{"compound": "Nb₂O₅", "space_group": "#5", "method": "HSE", "lattice thermal conductivity along a at 300 K by the Boltzmann equation in HSE06 [W/(m K)]": 3.36, "lattice thermal conductivity along b at 300 K by the Boltzmann equation in HSE06 [W/(m K)]": 4.30, "lattice thermal conductivity along c at 300 K by the Boltzmann equation in HSE06 [W/(m K)]": 1.79, "free path beyond which half of the heat is carried at 300 K by the Boltzmann equation in HSE06 [nm]": 8.0, "mean lattice thermal conductivity with one isotope of each element at 300 K by the Boltzmann equation in HSE06 [W/(m K)]": 3.43, "share of the heat-carrying phonons' scattering that is by four-phonon collisions at 300 K by the Boltzmann equation in HSE06 [%]": 23.9, "observed": "Nb2O5 (amorphous): thermal conductivity = 1 W/(m K) (film, 298 K, before heating, picosecond thermoreflectance), thermal conductivity = 1.1 W/(m K) (film, 298 K, after heating to 500 C, picosecond thermoreflectance)"}